Computed values

According to r2SCAN+rVV10, AlEt3 adsorbed on bare Ti(0001) (adsorbed without dissociation, 0.84/nm²) (remark: the slab's magnetism is unchecked; the slab's magnetism is probably much exaggerated; at best metastable, as a reacted form is lower in r2SCAN+rVV10) has a work function change on adsorption of -0.29 eV and a magnitude of the adsorbate's Hirshfeld spin moment of 0.46 μB.